A film, in (100) orientation, of Pd₂SrSi₂ (film thickness ~8 Å) was studied in TM, where its density of states within about 0.2 eV of the Fermi level equals 0.601 states/eV per atom. Within r²SCAN, iron incorporated on the aluminum sublattice in zinc blende AlAs (substitution level 1/27) is found to have a substitution energy of 2.04 eV. Pd₃Mg₂As₂ (space group C2/m, monoclinic) was studied in r²SCAN, where its lattice constant a equals 10.32 Å, its lattice constant b equals 3.734 Å, its lattice constant c equals 6.660 Å, its density equals 7.250 g/cm³, its mean distance to the nearest neighbour equals 2.580 Å and its β of the conventional cell equals 112.5 °. A neutral gallium-on-scandium antisite defect (site 2 of 4) in GaSc₇N₈ (space group C2/m, monoclinic) (supercell of 32 atoms) was studied in HSE06, where its calculated widest gap near the Fermi level equals 1.496 eV and its calculated gap between filled and empty levels equals 1.496 eV. Within BEEF-vdW, Cu₂AgRu(112̄0) surface (space group P3m1, trigonal) (8.0 Å thick film) (remark: doubtful: it includes the strain energy of another functional's geometry) is found to have a surface energy of 1.34 J/m2. Sc2Pd2Ge (space group C2/c) was studied in r²SCAN, where its density of states within about 0.2 eV of the Fermi level equals 0.450 states/eV per atom. AsO (space group P1̄, triclinic) was studied in SCAN+rVV10, where its volume equals 15.5 Å³/atom. Within PET-OMAD-S (machine-learned potential), PdZn₃Ir₄La₄ (space group P2/m, monoclinic) is found to have a bulk modulus of 127 GPa. Within vdW-DF2, gallium incorporated on the mercury sublattice in AlHg₂AgSe₄ (space group I4̄2m, tetragonal) (substitution level 1/8) is found to have a calculated gap between filled and empty levels of 0.000 eV. Within HSE12s, calcium incorporated on the magnesium sublattice (site 2 of 3) in Cu₂LaMg₆ (space group P4/mmm, tetragonal) (substitution level 1/24) is found to have a density of states within about 0.4 eV of the Fermi level of 0.484 states/eV per atom. RbBa2TaO5 (space group Immm) was studied in PBEsol, where its shear modulus (Hill average) equals 35.95 GPa, its Young's modulus (Hill average) equals 95.25 GPa, its Poisson's ratio (Hill average) equals 0.325, its longitudinal speed of sound in a polycrystal equals 4.593 km/s and its transverse speed of sound in a polycrystal equals 2.341 km/s. Within r²SCAN, a neutral vacant tellurium site in Sr₄SbTe₃ (space group Pm3̄m, cubic) (supercell of 32 atoms) is found to have a density of states within about 0.4 eV of the Fermi level of 0.459 states/eV per atom.